Computed values

Q: What does DFT (r2SCAN) give for MnCuZn6 in P4/mmm, tetragonal?
A: The magnetic moment is 0.4 μB/atom.

Q: What does vdW-DF-C09 give for BaZrP2 in R-3m, rhombohedral?
A: The formation energy is -1.3 eV/atom.

Task: estimate the DFT-LDA result for SnSeTe in P-3m1, trigonal (+3% biaxial strain in (0001), no Poisson relaxation) (remark: doubtful: it relaxed to a cell whose proportions differ from the given one's by over 8%).
Answer: lowest optical phonon at the zone centre (negative if imaginary) 13.73 cm⁻¹

Task: estimate the rev-vdW-DF2+SOC result for SnGeMnTe4 in Cm, monoclinic.
Answer: magnetic moment 0.5 μB/atom

Q: What does DFT-LDA give for InGa5As6 in P3m1 (remark: doubtful: it includes the strain energy of another functional's geometry)?
A: The formation energy is -0.3 eV/atom.

Q: What does PET-OMAD-S (machine-learned potential) give for TiCuZnAl in Pmmm, orthorhombic (remark: without LO-TO splitting)?
A: The highest zone-center phonon is 341 cm-1.

Task: estimate the r²SCAN+rVV10 result for MoSbF6 in R-3.
Answer: volume 15 Å³/atom

Task: estimate the DFT (PBEsol) result for YTlSe2 in R-3m, rhombohedral.
Answer: static dielectric constant 22

Task: estimate the PET-OMAD-S (machine-learned potential) result for TiTa2WN4 in P3m1, trigonal.
Answer: shear modulus (Hill average) 194.1 GPa, Young's modulus (Hill average) 481.3 GPa, elastic constant C11 561.1 GPa, elastic constant C12 167.0 GPa, elastic constant C13 166.3 GPa and elastic constant C33 660.3 GPa

Task: estimate the DFT (PBEsol) result for Ca3PI3 in Pmm2, orthorhombic.
Answer: formation energy -1.5 eV/atom

Q: What does revM06 give for Ba3SSe2 in Immm?
A: The calculated band gap is 4.2 eV.

Task: estimate the DFT-LDA result for RbKHgP in P63mc (on the lattice of RbKNaP).
Answer: density of states within about 0.2 eV of the Fermi level 0.687 states/eV per atom

Task: estimate the r²SCAN+rVV10 result for Fe3Ni3Sb2As in P-6, hexagonal (remark: not the ground state; doubtful: it includes the strain energy of another functional's geometry).
Answer: energy of mixing from FeNiAs and FeNiSb in the P-62m structure -31.61 meV/atom

Q: What does HISS give for InGaNAs in Pmc2_1, orthorhombic?
A: The volume is 18 Å³/atom.

Q: What does hybrid DFT (HSE06) give for SrInGaSe4 in I222, orthorhombic (remark: doubtful: it includes the strain energy of another functional's geometry)?
A: The energy of mixing from SrIn2Se4 and SrGa2Se4 in the I422 structure is 2.515 meV/atom.

Q: What does PET-OMat-S (machine-learned potential) give for Ti4GeSi in I422, tetragonal?
A: The formation energy is -0.6 eV/atom.